PET-MAD-S 1.6+D3(BJ) (machine-learned potential) predicts that HfRuI$_{2}$Br$_{4}$ (C2/m, No. 12) (remark: doubtful: the cell and its end members may not have kept one structure) has an alloy formation enthalpy from the P$\bar{3}$1m parent compounds HfRuI$_{6}$ and HfRuBr$_{6}$ of 0.597 meV per atom. LDA gives FePTe (P2$_{1}$/c, No. 14) (remark: doubtful: it includes the strain energy of another functional's geometry) a heat of formation of -0.55 eV/atom. r²SCAN+rVV10 predicts that ZrReS$_{2}$Te$_{2}$ (P3m1, No. 156) has a D(E) averaged from about 0.2 eV below to about 0.2 eV above E$_{F}$ of 0.526 states/eV per atom. r²SCAN predicts that RaMgPH (P3m1, No. 156) (biaxially strained by -1% in the (0001) plane) has a (0001) out-of-plane strain of 0.899 %. GGA-PBEsol gives Ba2YZrO6 (C2/m) (+2.4% biaxial strain in the (001) plane, other dimensions held) a D(E) averaged from about 0.2 eV below to about 0.2 eV above E$_{F}$ of 1.048 states/eV per atom, a ΔE vs. the undeformed cell of 14.07 meV per atom and a mean in-plane stress σ$_{∥}$ (positive = tensile) of 5.813 GPa. r²SCAN predicts that L12 Mn3Pt (Pm-3m) (-1.2% uniaxial strain along [110]) (remark: doubtful: the cells may differ in a second way, such as a distortion that only some of them made, so their differences needn't come from the stated change; without LO-TO splitting) has a highest Γ-point phonon frequency of 274 1/cm. r²SCAN predicts that InAlO2 (P63/mmc) has a unit-cell parameter a of 2.897 Å, a unit-cell edge length c of 12.90 Å, a ρ of 6.157 g cm⁻³ and an average nearest-neighbour interatomic distance of 2.012 Å. GGA-PBEsol gives NaBaTeF (P4/nmm) a softest optical mode frequency at q = 0 (negative if unstable) of 62.66 1/cm, a relative permittivity ε$_{r}$ (electronic contribution, averaged over directions) of 4.708, a long-wavelength index of refraction (isotropic average) of 2.170 and an extraordinary minus ordinary refractive index of -0.130.